First-principles data

compound; space group; theory; bulk elastic modulus [GPa]
BaAsF5; P-1; r2SCAN meta-GGA; 33
Ba4CuAu3; Pmm2; r2SCAN meta-GGA; 29
Ti2NiAs; P21/m; r2SCAN meta-GGA; 158
Ti6In2O; Fm-3m; r2SCAN meta-GGA; 136
InSn2Te3; P-3m1; r²SCAN+rVV10; 47
Ca3NiGa3Si2; P-62m; r2SCAN meta-GGA; 70
In2SnBi2; C2/m; r²SCAN+rVV10; 46
Sr2Al3Ge; P-6m2; r2SCAN meta-GGA; 46
Mg9Sn5; R-3; r2SCAN meta-GGA; 47
Pd4Au3Al; I4/mmm; r2SCAN meta-GGA; 170
AgZrTeO6; C2/c; r2SCAN meta-GGA; 77
Ni3Ir7; C2/m; r2SCAN meta-GGA; 312